Simulation summary

With r²SCAN, we obtain for trigonal MoTiGeC in P3m1, #156 a magnetic moment of 0.0 μB per atom.